formula  case  functional  remark  ¹⁷O NMR quadrupolar coupling parameter C_Q [MHz]
amorphous InGaZnO4 (cooled at 3 K/ps)  O atom (bonded to 1 In, 1 Ga and 1 Zn; 2.86 Å from the defect) at interstitial H (charge -1; as a hydroxyl; nearest metals Ga at 2.4 Å, Ga at 2.5 Å, Zn at 2.5 Å, Ga at 2.8 Å and In at 2.8 Å)  HSE06 on r²SCAN geometries  such values missed their lab check; a learned potential made the glass; the structure isn't a minimum in HSE06; metals trap two of the electrons, and in HSE06 such forms are almost never as stable as charge +1; includes a lasting rearrangement of the glass  5.04